DFT results

r²SCAN gives the (100) facet of TiCu [Pnma, No. 62] (film 5.2 angstroms in thickness) a DOS within ~0.2 eV of E_F of 1.390 states/eV per atom.
PBEsol predicts that the neutral Hf vacancy in Hf3ZrN4 [Pm-3m, No. 221] (periodic cell with 32 atoms) has a DOS within ~0.4 eV of E_F of 0.291 states/eV per atom.